* triclinic C14H13ClCuN2O6 (space group P-1): r²SCAN+rVV10 absolute value of eQV_zz/h at the chlorine nucleus 27.3 MHz, maximum chlorine nuclear quadrupole resonance (NQR) frequency 13.7 MHz
* rhombohedral Co3 Mg1 Ni1 O8 (space group R-3m): r²SCAN+U absolute value of eQV_zz/h at the nickel nucleus 4.85 MHz, maximum nickel nuclear quadrupole resonance (NQR) frequency 2.43 MHz, principal component of the electric field gradient at the cobalt site -13.5 ×10²¹ V/m², cobalt electric field gradient (EFG) asymmetry parameter 0.71, absolute value of eQV_zz/h at the cobalt nucleus 137 MHz, maximum cobalt nuclear quadrupole resonance (NQR) frequency 27.9 MHz
* monoclinic ordered Cs1.5Li0.5PaSe3 (space group C2/m): r²SCAN+rVV10 enthalpy of formation -1.62 eV atom⁻¹
* tetragonal Ag1 Ba2 Pt3 Sb4 (space group P-4m2): r²SCAN+rVV10 DOS at EF 0.46 per eV per atom
* orthorhombic Ca2 Ge1 Ni3 Sn1 (space group Pmma): r2SCAN meta-GGA unscreened free-electron (Drude) plasma energy 2.78 eV, smallest principal Drude plasma energy ħω_p 1.22 eV, first (lowest) plasmon energy 13.37 eV, plasmonic FOM (−Re ε/Im ε) at 633 nm 0.32, solar absorptivity of the opaque material 43 %, luminous transmittance of a 10 nm thick film 32 %
* hexagonal Au1 C2 Zn1 Zr4 (space group P-6m2): r2SCAN meta-GGA mean atoms-in-molecules (AIM) basin volume for Zr 14.0 Å3, mean atoms-in-molecules (AIM) basin volume for Au 26.3 Å3, mean atoms-in-molecules (AIM) basin volume for Zn 24.8 Å3, mean atoms-in-molecules (AIM) basin volume for C 14.7 Å3
* triclinic C36H26Cl2N2O8 (space group P-1): r²SCAN+rVV10 shifted to the HSE06 gap zero-frequency electronic refractive index 1.92, electronic dielectric constant 3.67, 589 nm refractive index 2.06, long-wavelength refractive-index anisotropy 0.655, birefringence at 589 nm 0.919, photon energy at which the direct absorption coefficient reaches 1 μm⁻¹ 2.92 eV
* tetragonal Fe1 Hf10 Sb5 (space group I422): r2SCAN meta-GGA volume 20.9 A^3/atom